Simulation summary

At the r²SCAN level, Ta7Ge in Pm-3 shows a formation energy of -0.1 eV/atom.
According to MACE-MPA-0+D3(BJ) (machine-learned potential), Mg5HgS4Te2 in P3m1 has a formation energy of -1.0 eV/atom.
At the r²SCAN level, Ca2Ta2O7 in P21 shows a formation energy of -3.3 eV/atom.
At the r²SCAN level, W₂MgO₆ in P3̄1m, no. 162 shows a formation energy of -2.3 eV/atom.
At the RPA@r2SCAN level, RhAl3 in P63/mmc shows a formation energy of -0.7 eV/atom.
According to PET-OMat-S (machine-learned potential), Ru₂TiHf₃ in Amm2, no. 38 has a formation energy of -0.5 eV/atom.
According to RPA@r2SCAN, PdTlF₃ in Pm3̄m, no. 221 has a formation energy of -1.5 eV/atom.
At the HSE06 level, Co₂TaB₄ in Immm, no. 71 shows a formation energy of -0.4 eV/atom.
At the BLYP level, Ge₄Sn₂S₃Se₃ in Cm, no. 8 (remark: doubtful: it includes the strain energy of another functional's geometry) shows a formation energy of -0.3 eV/atom.
At the PBEsol level, Zn₈HgCdSe₆Te₄ in C2, no. 5 shows a formation energy of -0.5 eV/atom.
According to PBEsol, Mn₂TaHf in I4₁/amd, no. 141 has a formation energy of -0.2 eV/atom.
According to LDA, Pb7SiC4 in P3m1 (remark: doubtful: it includes the strain energy of another functional's geometry) has a formation energy of 0.9 eV/atom.
According to PBEsol, CoAu4Cu3 in Pmmm has a formation energy of 0.0 eV/atom.
At the LDA level, AuCo₄ in I4/m, no. 87 (ferromagnetic configuration) shows a formation energy of 0.1 eV/atom.
According to PBEsol, Zn₃HgS₄ in Amm2, no. 38 (ordered variant in Imm2) has a formation energy of -0.6 eV/atom.
At the r2SCAN+D4 level, SiS₂ in P6₃22, no. 182 shows a formation energy of -0.5 eV/atom. Measurements on SiS2 (Ibam) find a formation enthalpy of -250.6 kJ/mol (298 K).
According to PET-OMat-S (machine-learned potential), Cu₄Pt₅Ir in P4/mmm, no. 123 has a formation energy of -0.1 eV/atom.
According to r2SCAN-L, Fe4Mn8In3Ga in Pm-3m (remark: doubtful: it includes the strain energy of another functional's geometry) has a formation energy of 0.1 eV/atom.
At the r2SCAN+D3(BJ) level, Ru₂La₃Si₃ in C2/m, no. 12 shows a formation energy of -0.6 eV/atom.
At the OFR2 level, In₂CuAu₂Co in P3m1, no. 156 (remark: doubtful: it includes the strain energy of another functional's geometry) shows a formation energy of 0.1 eV/atom.
According to PBEsol, Cu₂MoTi₃ in P3̄m1, no. 164 has a formation energy of -0.1 eV/atom.
According to rSCAN, AgHBr₂ in I4/mcm, no. 140 (remark: doubtful: it includes the strain energy of another functional's geometry) has a formation energy of -0.4 eV/atom.
At the r²SCAN level, Mo₈Ni₂Ta in C2/m, no. 12 shows a formation energy of 0.1 eV/atom.
According to rev-vdW-DF2, Al₃Ga₅TeSe₇ in P3m1, no. 156 has a formation energy of -0.6 eV/atom.
According to HSE06, Sn₂MgCaO₆ in Pmn2₁, no. 31 (remark: doubtful: it includes the strain energy of another functional's geometry) has a formation energy of -2.2 eV/atom.
According to HSE06, In₉Zn₃SrBa₂ in Fmm2, no. 42 (remark: doubtful: it includes the strain energy of another functional's geometry) has a formation energy of -0.4 eV/atom.
At the r²SCAN level, Co₂Zr₅SiGe₃ in P3m1, no. 156 (remark: doubtful: it includes the strain energy of another functional's geometry) shows a formation energy of -0.2 eV/atom.
At the r²SCAN level, GaKTe₂ in I4̄2d, no. 122 shows a formation energy of -0.8 eV/atom.
At the PBEsol level, Co₂Pd₅SiGe₃ in P3m1, no. 156 shows a formation energy of -0.3 eV/atom.
At the LDA level, In2AlN3 in P3m1 (remark: doubtful: it includes the strain energy of another functional's geometry) shows a formation energy of -0.6 eV/atom.
According to revTPSS, PtV₂Nb₂ in P2/m, no. 10 (remark: doubtful: it includes the strain energy of another functional's geometry) has a formation energy of -0.2 eV/atom.
According to PBEsol, U₃Si₂Ge₂ in I4/mmm, no. 139 has a formation energy of -0.2 eV/atom.